geminal-silanol-terminated α-quartz SiO2(0001) (9.7 OH nm⁻²), etch step (*O)2SiF2 + CF2(g) → (*O)SiF2-CF2-*O (CF2 inserting into the Si-O back bond), simulation box with 1.44 nm² in-plane area by transition-state theory on HSE06-D3(BJ)//r²SCAN+rVV10 with a ωB97M-V cluster correction (remark: r2SCAN+rVV10 missed its lab check on barriers; a higher saddle may lie on the way) => log10 of the rate of crossing the barrier in s⁻¹ (from the gas at 1 Torr, per free site, 25 °C) -18.6, log10 of the rate of crossing the barrier in s⁻¹ (from the gas at 1 Torr, per free site, 250 °C) -10.5, log10 of the rate of crossing the barrier in s⁻¹ (from the gas at 1 Torr, per free site, 600 °C) -6.1, log10 of the rate constant of crossing the barrier in s⁻¹ (from the adsorbed state, 25 °C) -14.3, log10 of the rate constant of crossing the barrier in s⁻¹ (from the adsorbed state, 250 °C) -3.6, log10 of the rate constant of crossing the barrier in s⁻¹ (from the adsorbed state, 600 °C) 2.1
Si(100)-(2×1), with one Cl on each dimer atom, etch step (*Si)2(*SiCl)Si• + IF5(g) → (*Si)2(*SiCl)SiF + IF4(g) (the dangling bond taking F from IF5), 1.18 nm² cell by transition-state theory on RPBE//r²SCAN+rVV10 (remark: r2SCAN+rVV10 missed its lab check on barriers; semilocal DFT tends to lower or remove radicals' barriers) => log10 of the rate of crossing the barrier in s⁻¹ (from the gas at 1 Torr, per free site, 25 °C) -1.6, log10 of the rate of crossing the barrier in s⁻¹ (from the gas at 1 Torr, per free site, 250 °C) 0.1, log10 of the rate of crossing the barrier in s⁻¹ (from the gas at 1 Torr, per free site, 600 °C) 1.2